Calculated properties

r2SCAN+U+rVV10 predicts that CaMnSnBr6 in P-31c, No. 163 has a quadrupole coupling size (Br) of 131 MHz and a highest NQR line (Br) of 73.1 MHz.

DFT-r2SCAN gives CsNa2Gd2(BO3)(PO4)2 in Cmcm, No. 63 a quadrupole coupling size (Na) of 4.65 MHz, a highest NQR line (Na) of 2.42 MHz, a field gradient Vzz (Gd) of 4.98 ×10²¹ V/m², a field gradient's asymmetry (Gd) of 0.43, a quadrupole coupling size (Gd) of 153 MHz and a highest NQR line (Gd) of 78.8 MHz.